Computed values

Ru(0001) slab with an ordered (2×2) overlayer of O adatoms in threefold hcp positions (¼ monolayer), Si atom (bonded to 2 H and 2 N) of intact adsorbed SiH2(NHtBu)2, at a coverage of 0.57/nm²
functional: r2SCAN ΔSCF on r2SCAN+rVV10 geometries
remark: not checked against measurements; at best metastable, as a reacted form is lower
core-level Si 2p3/2 binding-energy shift (relative to Si bonded to 2 H and 2 N in gaseous SiH2(NHtBu)2, after adding the adsorbate-free surface's work function): -0.30 eV
initial-state part of the Si 2p3/2 shift (relative to Si bonded to 2 H and 2 N in gaseous SiH2(NHtBu)2, after adding the adsorbate-free surface's work function): 1.91 eV
final-state (screening) part of the Si 2p3/2 shift (relative to Si bonded to 2 H and 2 N in gaseous SiH2(NHtBu)2, after adding the adsorbate-free surface's work function): -2.21 eV